Computed values

Formula  Space group  Theory  Formation energy [eV per atom]
AgCuZnGeTe4  I-4  r²SCAN  -0.21